Simulation summary

Q: What does DFT (r2SCAN) give for orthorhombic Sc3GaAl [Cmcm]?
A: The magnetisation is 0.16 T and the spin polarisation at Fermi level is -4 %.